{"formula": "CCCHCC* → CCHCC* + C* on Al/Cu-terminated θ-CuAl₂(101)", "xc": "harmonic transition-state theory on rev-vdW-DF2", "remark": "this method missed its lab check on barriers; the saddle has no imaginary mode on a rigid slab; the barrier may be too low, as DFT didn't follow the whole path", "log10 k_fwd (s⁻¹) at 200 °C": -5.2, "log10 k_fwd (s⁻¹) at 300 °C": -2.1, "log10 k_fwd (s⁻¹) at 400 °C": 0.2}
{"formula": "indium zinc oxide (amorphous, 1 In per 2 Zn)", "case": "H atom (neighbours Zn at 1.68 Å (which has 3 O), In at 1.95 Å (4 O); nearest O at 2.85 and 2.93 Å) at an O vacancy holding two H (charge +2; as one H on metal and a hydroxyl; the missing O was bonded to 2 In and 2 Zn; nearest metals Zn at 1.9 Å, In at 2.4 Å, Zn at 2.7 Å, In at 2.7 Å and Zn at 3.1 Å)", "xc": "r2SCAN meta-GGA", "remark": "such values missed their lab check, which had only other elements; a learned potential made the glass", "²H QCC (C_Q) [MHz]": 0.041, "electric field gradient asymmetry parameter": 0.76}
{"formula": "AlN(0001), with three F for every four top Al atoms", "case": "surface Al atom (bonded to 3 N; 2.0 Å below the adsorbate-free surface's top heavy atom) beside intact adsorbed SiH2Cl2, coverage 1.00 per nm²", "xc": "r2SCAN ΔSCF on r2SCAN+rVV10 geometries", "remark": "its lab check passed, but had no case like this; the slab has an unscreened polarization field; the slab's own field lowers the top's lines by roughly 0.55 eV against the substrate's; its calibration, in a metal, may not carry over; at best metastable, as a reacted form is lower; a bond of the surface opens", "Al 2p3/2 core-level binding energy (CLBE, from the surface's pre-adsorption vacuum level, aligned to one measured peak) [eV]": 80.73}
{"formula": "gas-phase silylation WH2Cp2 + SiHCl3 → WH(SiCl3)Cp2 + H2", "xc": "ωB97M-V//ωB97X-D3(BJ)", "remark": "not checked against measurements", "activation enthalpy ΔH‡ at 298 K for the singlet pathway from isolated reactants [kJ mol⁻¹]": 155.4}
{"formula": "SiMe3Cl adsorbed on InP(100)-(2×2), ending in P dimers with one H each", "case": "coverage 0.72 × 10¹⁴ cm⁻², molecular state", "xc": "ωB97M-V//r2SCAN+rVV10", "remark": "not checked against measurements", "energy of adsorption, negative when adsorption is favorable [eV]": -0.66}
{"formula": "rhombohedral perovskite lanthanum aluminum oxide", "case": "Co interstitial (Coᵢ)", "xc": "HSE06 hybrid DFT", "remark": "a lower state may be missing; this method missed its lab check", "upper limit of the stable charge-state range [e]": 3, "lower limit of the stable charge states [e]": 0.00}
{"formula": "hydroxylated (101) face of α-cristobalite SiO₂ with 4.9 OH nm⁻² present as single silanols", "case": "band of the Mo-H stretch of MoH bonded to three Cl and O (one mode per cell) at the reacting site after the step O-MoCl4* + SiH4 → O-MoHCl3* + SiH3Cl (earlier: MoCl5 binds at O-H and loses Cl as HCl), 1.6 nm² surface cell", "xc": "rev-vdW-DF2", "remark": "such values missed their lab check in r2SCAN+rVV10; the product may have lower forms", "harmonic vibrational wavenumber ν̃ [cm-1]": 1928}
{"formula": "o-hafnium dioxide", "sg": "Pca2₁", "case": "In substituting for Hf (In_Hf), charge 0, spin 1/2, about C1 symmetry, nucleus: Hf with 7 O at 2.04 to 2.22 Å, 2.04 Å from the atom with the most spin", "xc": "r2SCAN on HSE06 geometries", "remark": "a lower, rearranged state exists; the electron may be partly the host's own; the isotropic part lacks core polarization", "¹⁷⁷Hf Fermi contact hyperfine interaction [MHz]": -22.8, "axial part (A∥ − A_iso)/2 of the ¹⁷⁷Hf hyperfine tensor [MHz]": 0.56}
{"formula": "reaction Rh(hfac)(CO)2* → Rh(CF3C(O)CC(CF3)O)(CO)2* + H* on Rh(100)", "case": "hfac: hexafluoroacetylacetonate", "xc": "rev-vdW-DF2", "transition-state C–H bond length for the bond being broken [Å]": 1.62, "abs(ν_imag) at the TS, rigid slab [cm-1]": 853, "net Bader charge of the adsorbate at the transition state [e]": -1.01, "ΔE_ZPE‡ for the forward reaction [eV]": -0.16}
{"formula": "Ta(NH₂)Br₅(ads) → TaBr₅(ads) + NH₂(ads) on ε-TaN(101̄1) (N termination)", "xc": "harmonic transition-state theory on RPBE//rev-vdW-DF2", "remark": "the path may rise further; only an estimate, as no saddle converged; a reactant or product has no intact minimum; further bonds break past the saddle", "log10 k_fwd (s⁻¹) at 200 °C": 5.6, "log10 k_fwd (s⁻¹) at 300 °C": 6.7, "log10 k_fwd (s⁻¹) at 400 °C": 7.5}
{"formula": "amorphous phase of In-Ga-Zn-O with 2:3:1 cation stoichiometry", "case": "Ga atom (bonded to 5 O; 2.97 Å from the defect) at an O vacancy with one H 6.0 Å away (charge -1; as H on metal; the missing O was bonded to 1 In and 2 Ga; the metals nearest to the vacant site are In at 2.0 Å, Zn at 2.3 Å, Ga at 2.5 Å, Ga at 3.0 Å and In at 3.1 Å)", "xc": "HSE06 on r2SCAN geometries", "remark": "such values missed their lab check; a learned potential made the glass; it may ionize in a larger cell; metals trap two of the electrons, and in HSE06 such forms are almost never as stable as charge +1", "⁷¹Ga QCC (C_Q) [MHz]": 11.6}
{"formula": "amorphous In-Ga-Zn oxide (In:Ga:Zn = 5:1:3)", "case": "O atom (neighbours Zn at 1.98 Å (which has 4 O), In at 2.19 Å (5 O), In at 2.30 Å (4 O), In at 2.34 Å (6 O); 3.65 Å from the defect) at an O vacancy (charge 0; the missing O was bonded to 2 In and 2 Zn; nearest metals Zn at 1.5 Å, In at 1.9 Å, In at 2.0 Å, Zn at 2.9 Å and Zn at 3.5 Å)", "xc": "r2SCAN meta-GGA", "remark": "such values missed their lab check; a learned potential made the glass; the structure isn't a minimum in HSE06; the sign means little, as η is near 1", "¹⁷O QCC (C_Q) [MHz]": 3.00, "electric field gradient asymmetry parameter": 0.91}
{"formula": "titanium monosilicide (TiSi)", "sg": "Pnma", "case": "nitrogen atoms randomly occupying silicon lattice sites, Si-site fraction 12%, overall site fraction 6.2/100, no phonons, direction-averaged", "xc": "PBEsol + Kubo-Greenwood", "remark": "may be somewhat high, as the method gives the perfect crystal a resistivity too; the host has few or slow carriers, so it may be off severalfold; many defects may have changed form on relaxing", "residual (zero-temperature) resistivity [μΩ·cm]": 192, "concentration-normalised residual resistivity of the defects [μΩ cm per % of sites]": 31}
{"formula": "clean (110) face of TiO₂ in the rutile structure", "case": "surface O atom (bonded to Mo of the adsorbate; 2.1 Å above the adsorbate-free surface's top heavy atom) beside reacted MoF6 (split into F4MoO (with O from the slab, on O and Ti) and 2 × F (on Ti)), adsorbate coverage of 0.87 per nm²", "xc": "r2SCAN+rVV10", "remark": "other products may be lower", "surface–adsorbate O–Mo bond length [Å]": 1.67}
{"formula": "reaction HCOOH* → HCOO* + H* on Ru(0001) precovered with 1.3 DMBD per nm²", "case": "1.59 nm² cell, dmbd: 2,3-dimethylbutadiene", "xc": "r2SCAN+rVV10//rev-vdW-DF2", "remark": "not checked against measurements", "reaction energy for separately adsorbed reactants and products [eV]": -1.30}
{"formula": "hafnium zirconate (HfZrO₄)", "sg": "Pc", "case": "Ta–N defect pair (Ta_Hf–N_O), ordered alloy, lowest-energy configuration for each charge state", "xc": "HSE06 hybrid DFT", "remark": "not checked against measurements", "relaxation volume in charge state -1 with the Fermi level at the valence band maximum [Å^3]": 1.0, "Ω_rel for q = -1 with EF at the conduction-band minimum [Å^3]": -0.7}
{"formula": "amorphous In-Zn oxide (In:Zn = 1:3)", "case": "Zn atom (bonded to 4 O; 2.48 Å from the defect) at interstitial H (charge +1; as a hydroxyl; nearest metals Zn at 2.4 Å, In at 2.5 Å, Zn at 2.5 Å, In at 2.6 Å and Zn at 3.0 Å)", "xc": "r2SCAN meta-GGA", "remark": "not checked against measurements; a learned potential made the glass; without the cell's charged background, about 0.2 eV higher per unit of positive charge; with the core hole its sign may differ", "initial-state chemical shift of the Zn 1s binding energy from its mean in the defect-free film [eV]": 0.28, "initial-state Zn 1s core-level binding energy shift relative to the same atom in the defect-free structure [eV]": -0.04}
{"formula": "niobium monophosphide (NbP)", "sg": "I4₁md", "case": "structure type NbAs, tensile axis ∥ [001], other σij = 0", "xc": "r2SCAN meta-GGA", "small-strain Young's modulus [GPa]": 219}
{"formula": "Be/Hf co-substituted wurtzite GaN with cation-site fractions of 16.7% Be and 16.7% Hf", "case": "fully relaxed, single Ga₃₂Be₈Hf₈N₄₈ SQS, single domain", "xc": "r2SCAN+rVV10", "piezoelectric tensor component e33 at fixed internal coordinates [C m⁻²]": -0.84, "internal-strain part of the piezoelectric stress constant e33 [C m⁻²]": 2.74, "C33 (clamped-ion) [GPa]": 432}
{"formula": "Si₄O₅N₂ layer on Si(001)", "case": "Si dangling bond (backed by three Si, a centre of the Pb family) near the interface, 0.9 Å into the Si from interface 1, total charge 0, reaction: Si• + HF → Si-F + H", "xc": "LC-ωPBE", "remark": "one path at one site in one model; an end point may not be fully relaxed; not checked against measurements", "reaction energy for infinitely separated reactants and products [eV]": 0.66}
{"formula": "nitrogen dangling bond with three Ga neighbours plus an added H atom, near the interface of a HfO₂ on GaN(0001) stack", "case": "distance from interface 2 1.3 Å, within GaN, (0001̄) N-face in contact with HfO₂", "xc": "HSE06 hybrid DFT", "remark": "one site in one model; a lower structure may be missing; not checked against measurements", "dissociation energy for release of a free H atom, defect charge q = 0 in both initial and final states [eV]": 4.66, "H binding energy Eb (free-atom reference, positive if bound, EF at GaN midgap) [eV]": 4.54, "H binding energy Eb (free-atom reference, positive if bound, EF at the GaN CBM) [eV]": 2.93}
{"formula": "an α-In2Se3-type monolayer of Ga2O3", "case": "relaxed from a polar start, fourfold metal below and sixfold above", "xc": "r2SCAN+rVV10", "lattice constant [Å]": 3.038}
{"formula": "unsupported 4-cation-layer slab model of the rutile (P42/mnm) SnO₂ (110) surface", "case": "2 adsorbed NH₃ per face in a 2×1 cell (43 Å²)", "xc": "r2SCAN+rVV10", "remark": "not checked against measurements", "average M–NH₂ bond length for surface NH₂ coordinated to 2 cations [Å]": 2.18, "⟨q_Bader⟩ of μ_2-NH₂ at the surface [e]": -0.50, "mean d(M–NH₃) for surface NH₃ bonded to 1 cation [Å]": 2.22, "average q_Bader of surface NH₃ bound to 1 cation [e]": 0.13, "mean bond length of surface oxygen with 2 cation neighbours [Å]": 2.02, "average Bader charge of 2-fold coordinated surface O [e]": -1.28}
{"formula": "polar Pca2₁ phase of Hf₀.₅Zr₀.₅O₂ with 6.25 cat.% Mg and compensating vacancies on 3.12% of O sites", "case": "biaxially strained (0%) (001) film, single Hf₁₅Zr₁₅Mg₂O₆₂ SQS, coherent polarization reversal, O-crossing path through Pbcm (cation planes traversed)", "xc": "DFT (PBEsol)", "remark": "the same calculation in r2SCAN+rVV10 missed its lab check; real films switch at far lower fields", "theoretical intrinsic coercivity from the steepest slope of the polarization-reversal path, forward [MV/cm]": 20.7, "intrinsic coercive field from max. dE/dP along the path, backward switching [MV/cm]": 14.8}